Compound & Symmetry & Case & Method & Remark & Result \\
\hline
trigonal Cs$_{2}$PtGe$_{2}$ & #164 & - & DFT (PBEsol) & doubtful: the gap is so narrow that the bands may be inverted & electron effective mass m* 0.18 m_e \\
cadmium(II) iodide & - & ultrathin sheet, +4% biaxial strain in its plane & r2SCAN meta-GGA & - & ionization potential 6.94 eV \\